Calculated properties

r2SCAN+U gives MnBiRbF6 [P312] a DOS effective mass md* of the conduction band of 0.70 m0, an effective density of states in the conduction band at 300 K of 1.5e+19 cm⁻³, a gap to the next-higher conduction band in the same spin channel of 1.76 eV, an energy of the opposite-spin conduction band minimum above the CBM of 0.09 eV, a valence-band density-of-states effective mass of 23 m0 and a valence band effective density of states Nv at 300 K of 2.8e+21 cm⁻³.
r²SCAN predicts that Ba3O5C [I4/mcm] has a DOS effective mass md* of the conduction band of 1.5 m0, an effective density of states in the conduction band at 300 K of 4.7e+19 cm⁻³, an energy separation to the next conduction band of 0.00 eV, a hole effective mass mh* of 1.5 m0, a valence-band density-of-states effective mass of 5.6 m0 and a valence band effective density of states Nv at 300 K of 3.3e+20 cm⁻³.
r2SCAN+rVV10 predicts that C8H16CuF6N4O4V [P2/c] has a DOS effective mass md* of the conduction band of 29 m0, an effective density of states in the conduction band at 300 K of 4e+21 cm⁻³, a gap to the next-higher conduction band in the same spin channel of 0.00 eV, a valence-band density-of-states effective mass of 19 m0, a valence band effective density of states Nv at 300 K of 2.1e+21 cm⁻³ and a splitting between the top valence band and the next same-spin band of 0.75 eV.
r2SCAN+rVV10 predicts that Np2AgK3S6 [C2/m] has a DOS effective mass md* of the conduction band of 12 m0, an effective density of states in the conduction band at 300 K of 1.1e+21 cm⁻³, a gap to the next-higher conduction band in the same spin channel of 0.01 eV, a hole effective mass mh* of 7.6 m0, a valence-band density-of-states effective mass of 9.1 m0 and a valence band effective density of states Nv at 300 K of 6.9e+20 cm⁻³.